Computed values

Rh(111) (clean surface), C atom (bonded to 3 H and B, and to Rh of the surface; one of 3 alike) of intact adsorbed BMe3, coverage 1.01 per nm² | r2SCAN on r2SCAN+rVV10 geometries | Q_Bader of C (ground state): -0.73 e | Q_Bader of C (final state, incl. core-hole charge): -1.37 e | screening electrons gained by the adsorbate with the core hole (Bader count, which overstates charge transfer): 0.57
pair of neutral Ar and Kr atoms in vacuum, lowest electronic state found | scalar-relativistic r2SCAN | energy of the highest occupied orbital at an internuclear distance of 3 Å: -9.16 eV | energy of the highest occupied orbital at an internuclear distance of 3.25 Å: -9.41 eV | energy of the highest occupied orbital at an internuclear distance of 3.5 Å: -9.54 eV
Al3Sc intermetallic in No. 221, suspended (111)-oriented film, 1.89 nm in thickness,, 8 atomic layers, with 3.5 O atoms/nm² adsorbed in an ordered layer on the top face | r²SCAN | density of states at the Fermi energy per conductor atom: 0.322 states/(eV atom)
bulk InAs (F-43m) in which 3.12% of the indium sites are occupied by beryllium (impurity density 5.6×10²⁰ cm⁻³), periodic array of neutral dopants, at the undoped r2SCAN+rVV10 lattice, no spin-orbit coupling | LAK on r2SCAN geometries (remark: the same calculation in HSE06 missed its lab check) | calculated ΔE_g on doping (host-like band edges): 0.016 eV
amorphous mixed oxide of indium, gallium and zinc in the atomic proportions 5:1:3, In atom (bonded to 5 O; to 6 O without the defect; 2.48 Å from the defect) at an O vacancy holding two H (charge 0; as two H on metals; the missing O was bonded to 3 In and 1 Zn; nearest metals In at 2.0 Å, In at 2.5 Å, Zn at 2.5 Å, In at 2.7 Å and In at 2.8 Å) | r²SCAN (remark: not checked against measurements; a learned potential made the glass; includes a lasting rearrangement of the glass; with the core hole its sign may differ) | initial-state ΔBE(In 1s) vs. the In mean in the defect-free film: 0.43 eV | In 1s binding energy shift in the initial-state approximation, relative to the same atom without the defect: 0.40 eV
amorphous mixed oxide of indium, gallium and zinc in the atomic proportions 1:1:2, Ga atom (bonded to 4 O; 3.36 Å from the defect) at interstitial H (charge -1; as a hydroxyl; nearest metals Ga at 2.4 Å, In at 2.6 Å, Zn at 2.9 Å, Ga at 3.1 Å and Ga at 3.3 Å) | LAK on r2SCAN geometries (remark: such values missed their lab check; a learned potential made the glass; metals trap two of the electrons, and in HSE06 such forms are almost never as stable as charge +1; includes a lasting rearrangement of the glass; the sign means little, as η is near 1) | C_Q(⁷¹Ga): -7.8 MHz
gaseous CH2F, name: fluoromethyl radical | B2GP-PLYP-D3(BJ)//ωB97X-D3(BJ) | adiabatic ionization energy (AIE): 9.02 eV | adiabatic electron affinity: 0.09 eV
amorphous mixed oxide of indium, gallium and zinc in the atomic proportions 1:4:1, In atom (bonded to 5 O; 3.11 Å from the defect) at an O vacancy holding two H (charge +2; as one H on metal and a hydroxyl; the missing O was bonded to 3 Ga; nearest metals Ga at 1.8 Å, Ga at 2.4 Å, Ga at 2.8 Å, Ga at 2.9 Å and Ga at 3.1 Å) | LAK on r2SCAN geometries (remark: such values missed their lab check, which had only other elements; a learned potential made the glass) | ¹¹⁵In quadrupolar coupling constant C_Q: 375 MHz
amorphous mixed oxide of indium, gallium and zinc in the atomic proportions 4:2:3, O atom (neighbours Zn at 2.02 Å (which has 5 O), In at 2.09 Å (4 O), In at 2.32 Å (5 O), In at 2.33 Å (5 O); 2.53 Å from the defect) at an O vacancy (charge +2; the missing O was bonded to 1 In, 1 Ga and 1 Zn; nearest metals Zn at 2.1 Å, Ga at 2.4 Å, In at 2.5 Å, In at 3.0 Å and Zn at 3.0 Å), 1 eV broadening, energy scale calibrated to ZnO's measured peak | r2SCAN with a full core hole (remark: such values missed their lab check; a learned potential made the glass) | O K-edge absorption onset at a cross section of 0.25 Mb: 530.77 eV | intensity-weighted mean energy of the O K-edge absorption (528–548 eV): 538.16 eV | position of the 1st of 4 absorption peaks at the O K edge: 533.4 eV | energy of the 2nd of 4 peaks in the O K-edge XANES: 537.4 eV | position of the 3rd of 4 oxygen K-edge X-ray absorption peaks: 542.4 eV | O K-edge NEXAFS peak position (4th of 4): 546.4 eV
amorphous InGaZnO4, O atom (of a hydroxyl; neighbours Zn at 1.97 Å (which has 4 O), Zn at 2.15 Å (5 O), Ga at 2.18 Å (6 O); H at 0.983 Å; 0.98 Å from the defect) at interstitial H (charge -1; as a hydroxyl; nearest metals Zn at 2.5 Å, Ga at 2.6 Å, Ga at 2.6 Å, Zn at 2.7 Å and In at 3.0 Å) | r²SCAN (remark: such values missed their lab check; a learned potential made the glass; it may ionize in a larger cell; metals trap two of the electrons, and in HSE06 such forms are almost never as stable as charge +1; includes a lasting rearrangement of the glass) | NQCC C_Q for ¹⁷O: -4.57 MHz | η_Q: 0.79
hydroxylated (0001) surface of hexagonal La2O3 with 10.0 OH groups per nm², (dimethylamino)trimethylsilane adsorbed, 1.20 nm² cell | optB88-vdW//r2SCAN+rVV10 (remark: not checked against measurements; the slab has a lower form; the surface has many forms, and lower ones may exist) | E_ads of the molecule (negative = bound): -0.88 eV
Si(110), with one H on each top Si atom, after replacing 7.2 H per nm² by F, removal of one surface atom as SiF4(g), 1.25 nm² cell | r2SCAN+rVV10 (remark: not checked against measurements; an upper bound) | lowest-energy removal cost among the sites examined, any ligands taken off the surface: 3.16 eV
planar-constrained hexagonal h-Al0.67Sc0.33N with 8.33% of the cations replaced by Ga, clamped to the wurtzite phase's (0001) plane at -1% biaxial strain, one quasi-random Al28Sc16Ga4N48 cell | r²SCAN (remark: not checked against measurements) | a-axis lattice parameter: 3.236 Å | c lattice parameter: 4.602 Å
palladium silicide Pd2Si in No. 189, interstitial H diffusion | RPBE on rescaled r2SCAN geometries (remark: not checked against measurements) | classical (001) in-plane migration barrier (no ZPE): 0.23 eV | diffusion barrier in the (001) plane with r2SCAN zero-point correction: 0.15 eV
CH2CCH2(ads) on Si-terminated WSi2(112), tetragonal phase | r2SCAN+rVV10//rev-vdW-DF2 (remark: the same calculation in rev-vdW-DF2 missed its lab check on binding energies) | harmonic Gibbs free energy of adsorption at 10 Pa and 200 °C: -0.85 eV | harmonic Gibbs free energy of adsorption at 10 Pa and 300 °C: -0.57 eV | harmonic Gibbs free energy of adsorption at 10 Pa and 400 °C: -0.30 eV
reaction 2 Ir(EtCp)(cod)(g) + 9 Al(CH3)3(g) → Ir2Al9(s) + 57/2 C2H4(g) + 9/2 H2(g), cod: 1,5-cyclooctadiene | ωB97M(2) with measured sublimation enthalpies and rev-vdW-DF2's formation energy of the solid (remark: the same calculation in ωB97M-V missed its lab check) | change in enthalpy on reaction, ΔH, at 298 K: 15.20 eV
Si nitride Si-N scission by H3PO4 (Si(NHSiH3)2(OH)-NHSiH3 cluster, aqueous phase), 3 further explicit waters, etchant at 1 mol/L, associative path | PBE0-D3(BJ)/SMD//B3LYP-D4 (remark: this method missed its lab check; the change with temperature is unreliable; the vibrations don't confirm a saddle; ωB97M-V's Si-N barriers are far below those from measured etch rates) | log10 of the Eyring rate constant per bond (s⁻¹) at 80 °C and 1 M etchant: 4.9 | log10 of the Eyring rate constant per bond (s⁻¹) at 160 °C and 1 M etchant: 4.3
Si dangling bond (backed by one Ge, one O and one Si) with added OH near the interface of HfO2/SiO2 on Si0.5Ge0.5(001) strained to Si, 0.6 Å into the Si0.5Ge0.5 from interface 1, the upper (001) face of Si0.5Ge0.5 against SiO2 | HSE (remark: one site in one model; the site was built around H, so may be tight; a lower structure may be missing; not checked against measurements) | BE relative to a free OH radical (positive = bound), charge state 0 initial and final: 4.85 eV | binding energy (positive if bound) relative to a free OH radical (Fermi level at the VBM of Si0.5Ge0.5): 4.85 eV | binding energy (positive if bound) relative to a free OH radical (Fermi level at mid-gap of Si0.5Ge0.5): 4.85 eV | binding energy (positive if bound) relative to a free OH radical (Fermi level at the CBM of Si0.5Ge0.5): 4.85 eV
Heusler LuPd2In in No. 225, r2SCAN structure | r²SCAN | average carrier speed at the Fermi level: 8.16 ×10⁵ m/s
monoclinic HfO2 in P21/c, B on Hf's site, charge 0, spin 1/2, about C1 symmetry | DD-PBE0 on HSE06 geometries | spin population summed over all B atoms: 0.00 electrons | spin population summed over all Hf atoms: -0.02 electrons | spin population summed over all O atoms: 1.02 electrons
Al4Ca intermetallic in No. 139, aluminum atoms randomly occupying calcium lattice sites, 6.0 per 100 lattice sites, or 30% of the Ca sites, atoms at rest, averaged over directions | LDA + Kubo-Greenwood on PBEsol geometries (remark: not checked against measurements; the lattice partly rebuilt itself on relaxing; a cell changed shape, which a film might not allow) | ρ_res: 59.3 μΩ-cm | ρ_res/c (c = defect concentration): 9.9 μΩ cm per % of sites
SiH2I on Ni/Si-terminated NiSi(111) with preadsorbed Cp (1.9 nm⁻²), 1.54 nm² cell | rev-vdW-DF2 (remark: this method missed its lab check on clean surfaces) | formation energy referenced to gas-phase SiH4, HI and H2: -1.90 eV
reaction Al(EtCp)Cl* → Al(EtCp)* + Cl* on Al/Ir-terminated IrAl(110) | rev-vdW-DF2 (remark: this method missed its lab check) | forward activation barrier from the adsorbed reactant: 1.20 eV
[TaOF3(OH)(H2O)]- (solvent: water), distorted octahedral, singlet | B3LYP-D4/C-PCM with no outer waters | O–H bond length for the most positively charged H: 0.971 Å | ZPE: 118.6 kJ mol⁻¹ | coordination number of Ta: 6
amorphous In-Zn oxide (In:Zn = 1:2), O atom (bonded to 1 In and 3 Zn; 2.72 Å from the defect) at an O vacancy holding one H (charge -1; as H on metal; the missing O was bonded to 4 In; nearest metals In at 1.9 Å, In at 2.2 Å, In at 2.3 Å, In at 2.7 Å and Zn at 2.9 Å) | r²SCAN (remark: not checked against measurements; a learned potential made the glass; it may ionize in a larger cell; metals trap two of the electrons, and in HSE06 such forms are almost never as stable as charge +1; without the cell's charged background, about 0.2 eV higher per unit of positive charge; with the core hole its sign may differ) | initial-state ΔBE(O 1s) vs. the O mean in the defect-free film: -0.50 eV | O 1s binding energy shift in the initial-state approximation, relative to the same atom without the defect: -0.17 eV
amorphous SiO2 (densified), one triplet O2 molecule | transition-state theory on r2SCAN+rVV10 (remark: not checked against measurements; the glass is a bond-switching model; the search can miss sites where the gas takes an electron or reacts; uncertain by an order of magnitude or more; a real film may be far more permeable; in some cells a lower path may be missing) | log10 permeability in mol/(m s Pa) at 25 °C (dilute-gas limit, median of 5 cells): -42.0 | log10 permeability in mol/(m s Pa) at 200 °C (dilute-gas limit, median of 5 cells): -32.3 | log10 permeability in mol/(m s Pa) at 400 °C (dilute-gas limit, median of 5 cells): -27.3 | log10 permeability in mol/(m s Pa) at 900 °C (dilute-gas limit, median of 5 cells): -22.2
amorphous HfO2 on an amorphous In3GaZn2O8 substrate, O atom (bonded to 3 Hf at 1.99 to 2.61 Å and 1 Ag at 2.35 Å; bonded to the added Ag; 1.2 Å into the amorphous HfO2 from the interface) at interstitial Ag (charge +1; 0.5 Å into the amorphous In3GaZn2O8 from the interface) in a stack | HSE06 ΔSCF (remark: atoms' shifts narrowly missed their lab check; one small model of the interface; includes a wider rearrangement of the stack; atoms move off their sites; includes this model's interface dipole) | O 1s XPS peak shift toward higher binding energy from the average position inside the amorphous In3GaZn2O8 before the defect is introduced: 0.00 eV
Cu(111) (clean surface), surface Cu atom (bonded to 9 Cu, and to C and Al of the adsorbate; 0.3 Å above the adsorbate-free surface's top heavy atom) beside intact adsorbed AlEt3, coverage 1.14 per nm² | r2SCAN on r2SCAN+rVV10 geometries | Q_Bader of Cu (ground state): 0.02 e | Q_Bader of Cu (final state, incl. core-hole charge): 0.56 e
bare W(110) slab, reaction Mo(PhEt)2 → C16H19Mo* + H* (by C-H scission; Mo(PhEt)2 = bis(ethylbenzene)molybdenum) at a full inhibitor layer of butanethiol (bound by BuSH → C4H9* + S* + ½ H2; 2.7 per nm²), 1.48 nm² cell | rev-vdW-DF2//r2SCAN+rVV10 (remark: not checked against measurements; a structure isn't fully relaxed; an unconfirmed saddle; the inhibitors move aside, over an unknown barrier) | apparent barrier (transition state vs. separated reactants): 0.66 eV | ΔE‡ shift of the TS level by the inhibitor (inhibited − uninhibited, best site on each): 3.90 eV
LiPt in P-6m2, r2SCAN structure | GGA-PBEsol | Sharvin conductance per unit area through the (0001) plane: 0.258 ×10¹⁵ S/m² | Sharvin conductance per unit area through the (10-10) plane: 0.885 ×10¹⁵ S/m² | Sharvin conductance per unit area through the (11-20) plane: 0.937 ×10¹⁵ S/m² | Sharvin conductance per unit area through the (10-11) plane: 0.795 ×10¹⁵ S/m²
bare Mo(110), ethanol adsorbed, 1.12 nm² cell | r2SCAN+rVV10 | nearest-neighbour distance from the molecule's O to surface Mo: 2.36 Å | max. Δd/d_0 of the molecule's C-O bonds on adsorption: 3 % | net Bader charge on the adsorbed molecule: -0.04 e
a-Si3N4 surface bearing 4.3 NH2 groups and 4.3 NH groups per nm², (cyclopentadienyl)tris(dimethylamido)hafnium adsorbed on a full inhibitor layer of CF3COOH (bound by CF3COOH + NH2* → C2O2F3* + NH3; 3.4 per nm²), less one molecule per cell,, 1.16 nm² cell | r2SCAN+rVV10 (remark: one patch of a glass that a learned potential made; the slab has a lower form) | nearest-neighbour distance from the molecule's C to surface H: 2.19 Å | elevation of the precursor's Hf above the highest non-hydrogen atom of the undisturbed layer: 0.2 Å | net Bader charge on the adsorbed molecule: 0.07 e